DFT results

## CuMn2(PO4)3 (P-1)
r2SCAN+U results
vibrational free energy at 50 K: 91 meV per atom
vibrational free energy at 100 K: 90 meV per atom
vibrational free energy at 200 K: 82 meV per atom
vibrational free energy at 298 K: 69 meV per atom
vibrational free energy at 600 K: -4 meV per atom
vibrational free energy at 1000 K: -152 meV per atom

## ordered CuInSe0.5S1.5 (C2)
r2SCAN meta-GGA results
average on-site harmonic force constant for copper: 56 N/m
average on-site harmonic force constant for indium: 146 N/m
average on-site harmonic force constant for selenium: 132 N/m
average on-site harmonic force constant for sulfur: 139 N/m

## K2Pb(OH)6 (R-3), electrons
HSE06 + SOC results
900 K Seebeck coefficient when doped to 1e+18 carriers per cubic centimeter: -547 uV/K
900 K Seebeck coefficient when doped to 1e+19 carriers per cubic centimeter: -350 uV/K
900 K Seebeck coefficient when doped to 1e+20 carriers per cubic centimeter: -167 uV/K

## ZnInAlSe4 (I-4), holes
HSE06 + SOC results
maximum power factor per unit relaxation time (PF/τ) for Seebeck magnitudes ≥ 100 μV/K at 300 K: 9.4 ×10¹⁰ W/(m K² s)